## CGeSi3Sn5 in #8
HSE12 results
N(E) within ~0.2 eV of EF: 0.012 states/eV per atom

## YWF6 in Fm-3m
r2SCAN+SOC results
enthalpy of formation: -3.1 eV/atom

## Ge2SnS2Te in P3m1
r2SCAN+SOC results
remark: doubtful: the gap is so narrow that the bands may be inverted
average electron effective mass: 0.24 m_0

## BaMgO8S2 in #148, -1.2% biaxial strain in the (10-10) plane
PBEsol results
remark: without LO-TO splitting
maximum zone-center phonon frequency (no LO-TO splitting): 1148 cm⁻¹

## GeRu4SnZn2 in #123
PBEsol results
bulk modulus K: 218 GPa

## Cd3Mg2SeTe4 in #119, at 1 GPa
PBEsol results
lowest Γ-point phonon frequency excluding acoustic modes (imaginary reported as negative): 28.54 cm⁻¹

## BaSr2NiS4 in C2/c
PBEsol results
remark: not the ground state
V/N: 25 Å^3/atom

## ordered Hf1.5Ti0.5Rh in #99
PET-MAD-S 1.6 (machine-learned potential) results
highest zone-center phonon frequency of the computed cell: 255.3 cm⁻¹

## BiCd4P2Rb in #166
SOGGA results
V/N: 27 Å^3/atom

## ordered Ta0.5Nb1.5Se in #99
rVV10 results
V/N: 20 Å^3/atom

## PtRh3 in #221
HSE12s results
calculated VBM–CBM gap: 0.0 eV

## BrH2La in #166, at 4.5 GPa
r2SCAN+D3(BJ)-ATM results
V/N: 17 Å^3/atom

## AlBP2 in #160
r2SCAN results
V/N: 16 Å^3/atom

## Ir2Rh in #71
r2SCAN+SOC results
N(E) within ~0.2 eV of EF: 0.943 states/eV per atom
mean magnitude of the group velocity on the Fermi surface: 5.271 10⁵ m/s

## S3SeWZr in #156
rVV10 results
lowest Γ-point phonon frequency excluding acoustic modes (imaginary reported as negative): 31.00 cm⁻¹

## LaNi2Sb2Sr in #164
PBEsol results
enthalpy of formation: -0.8 eV/atom

## SnHfSiGeO7 in P1, -3.6% uniaxial strain along [001], other dimensions held
HSE06 results
calculated smallest valence-to-conduction band gap at the same k-point: 4.188 eV

## KLiO in #64, +1.5% shear strain between [100] and [010]
DD-RSH-CAM results
calculated VBM–CBM gap: 6.2 eV

## AsLa6P3Se2 in #5
HSEsol+SOC results
calculated VBM–CBM gap: 0.0 eV

## Ge2Sc in #63, +3.6% uniaxial strain along [001]
PBEsol results
V/N: 18 Å^3/atom

## InLuNb2O8 in #8
AM05 results
calculated VBM–CBM gap: 3.4 eV

## MgPt2Sn in #139
vdW-DF3-opt1 results
enthalpy of formation: -0.6 eV/atom

## Na3H2F in I4/mmm
AFQMC results
cohesive energy (E_coh): 2.685 eV/atom

## CrF6Rb in #148, -2.4% biaxial strain in the (0001) plane
MACE-MPA-0 (machine-learned potential) results
remark: doubtful
strain energy: 3.546 meV per atom
average in-plane normal stress (+ tensile, − compressive): -1.271 GPa